DFT results

At the GGA-PBEsol level, FeCaSi₂O₆ hedenbergite (-2% (100) biaxial strain) shows a calculated electronic band gap of 0.24 eV. According to r²SCAN, NiCoRu₂Si₈ (R-3m) has a DOS near EF (about ±0.4 eV) of 0.366 states/eV per atom.